Computed values

## BeNi$_{2}$Si (P2$_{1}$, monoclinic)
DFT (r2SCAN) results
ρ: 6.42 g/cm^3
energy above the lowest-energy combination of other phases: -22 meV atom⁻¹
E$_{coh}$ per atom: 4.96 eV per atom
DOS at E$_{F}$: 0.25 per eV per atom

## HfMgGd$_{2}$O$_{6}$ (Ibca, orthorhombic)
DFT (r2SCAN) results
ρ: 7.40 g/cm^3
energy above the lowest-energy combination of other phases: 83 meV atom⁻¹
E$_{coh}$ per atom: 6.85 eV per atom

## Sn$_{2}$RhY$_{3}$ (Pnma, orthorhombic)
DFT (r2SCAN) results
ρ: 6.43 g/cm^3
energy above the lowest-energy combination of other phases: -2 meV atom⁻¹
E$_{coh}$ per atom: 4.96 eV per atom
DOS at E$_{F}$: 0.40 per eV per atom

## CuP3O8 (P-1)
r²SCAN+rVV10 results
ρ: 3.18 g/cm^3
energy above the lowest-energy combination of other phases: 70 meV atom⁻¹
E$_{coh}$ per atom: 5.06 eV per atom

## AlCu$_{3}$LiSbO$_{6}$ (P$\bar{6}$c2, hexagonal)
DFT (r2SCAN) results
ρ: 5.54 g/cm^3
energy above the lowest-energy combination of other phases: 5 meV atom⁻¹
E$_{coh}$ per atom: 4.68 eV per atom

## WSb$_{2}$O$_{6}$ (P2$_{1}$/c, monoclinic)
DFT (r2SCAN) results
ρ: 6.88 g/cm^3
energy above the lowest-energy combination of other phases: 12 meV atom⁻¹
E$_{coh}$ per atom: 5.16 eV per atom
experimental value: WSb2O6 (tungstibite, P21212): density 6.9 g/cm³ (single crystal)

## Mg3Pt6Ga2Pb (I4/mmm)
DFT (r2SCAN) results
ρ: 13.08 g/cm^3
energy above the lowest-energy combination of other phases: 26 meV atom⁻¹
E$_{coh}$ per atom: 4.71 eV per atom
DOS at E$_{F}$: 0.20 per eV per atom

## Ti$_{2}$HfN (Cmmm, orthorhombic)
DFT (r2SCAN) results
ρ: 8.08 g/cm^3
energy above the lowest-energy combination of other phases: -28 meV atom⁻¹
E$_{coh}$ per atom: 6.26 eV per atom
DOS at E$_{F}$: 0.39 per eV per atom

## Ga$_{2}$ZnCu$_{5}$ (Pmm2, orthorhombic)
DFT (r2SCAN) results
ρ: 8.70 g/cm^3
energy above the lowest-energy combination of other phases: 17 meV atom⁻¹
E$_{coh}$ per atom: 3.43 eV per atom
DOS at E$_{F}$: 0.27 per eV per atom

## NbGeSb (P4/nmm, tetragonal)
DFT (r2SCAN) results
ρ: 8.32 g/cm^3
E$_{coh}$ per atom: 4.66 eV per atom
DOS at E$_{F}$: 0.23 per eV per atom

## Mo$_{2}$OS$_{3}$ (R3m, rhombohedral)
DFT (r2SCAN) results
ρ: 4.76 g/cm^3
E$_{coh}$ per atom: 5.03 eV per atom

## Ca$_{2}$C$_{3}$ (I$\bar{4}$3d, cubic)
DFT (r2SCAN) results
ρ: 2.55 g/cm^3
energy above the lowest-energy combination of other phases: 146 meV atom⁻¹
E$_{coh}$ per atom: 5.54 eV per atom
DOS at E$_{F}$: 0.28 per eV per atom

## AsTe$_{2}$ (P$\bar{3}$m1, trigonal)
optB86b-vdW results
ρ: 6.54 g/cm^3
energy above the lowest-energy combination of other phases: 52 meV atom⁻¹
DOS at E$_{F}$: 0.62 per eV per atom

## Sc3GeS2 (P6322)
DFT (PBEsol) results
ρ: 4.08 g/cm^3
energy above the lowest-energy combination of other phases: 51 meV atom⁻¹
DOS at E$_{F}$: 0.42 per eV per atom

## Be7C2N2 (P-4m2)
DFT (r2SCAN) results
ρ: 2.56 g/cm^3
E$_{coh}$ per atom: 5.32 eV per atom

## ZnTi$_{2}$O (Cmcm, orthorhombic)
DFT (r2SCAN) results
ρ: 5.88 g/cm^3
energy above the lowest-energy combination of other phases: 97 meV atom⁻¹
E$_{coh}$ per atom: 4.89 eV per atom
DOS at E$_{F}$: 0.50 per eV per atom